DFT results

## Zr$_4$Ag in C2/m, #12
vdW-DF-cx results
mean density of states in a window of roughly ±0.2 eV centred on E$_F$: 1.108 states/eV per atom

## NaLuAg$_2$Cl$_6$ in R3, #146, at p = 6 GPa
HSE results
atomic volume: 22.1 Å3/atom

## Co$_5$Fe$_3$ in Cmmm, #65
MACE-MPA-0 (machine-learned potential) results
lowest Γ-point phonon frequency excluding acoustic modes (imaginary reported as negative): 125.4 cm-1

## MnPd$_2$ in Fmmm, #69
GGA-PBEsol results
net magnetization: 0.00 μB/atom

## CaTl2MoWO8 in R3m
PET-OMAD-S (machine-learned potential) results
elastic stiffness constant C$_{11}$: 58.44 GPa
elastic stiffness constant C$_{12}$: 25.76 GPa
elastic stiffness constant C$_{13}$: 35.91 GPa
elastic stiffness constant C$_{33}$: 105.5 GPa
elastic stiffness constant C$_{44}$: -18.67 GPa

## CoPt$_2$Cu in P4/mmm, #123
LDA results
net magnetization: 0.63 μB/atom

## Hg$_3$SnSe$_2$Te$_2$ in P4/mmm, #123
r²SCAN results
atomic volume: 26.9 Å3/atom

## MoNi$_3$ in Pmmm, #47
HSE results
lowest Γ-point phonon frequency excluding acoustic modes (imaginary reported as negative): 117.6 cm-1